Calculated properties

low-cristobalite SiO2(101) (single-silanol coverage: 4.9 nm⁻²), band of the O-H stretch of weakly hydrogen-bonded OH bonded to Si (the higher in wavenumber of 2 such; 3 modes per cell) at the reacting site before the step O-H* + HfI4 → O-HfI3* + HI, A_cell = 1.6 nm² by HSE06-D3(BJ) (remark: not checked against measurements) → surface-normal component of the infrared intensity per cell 18 km/mol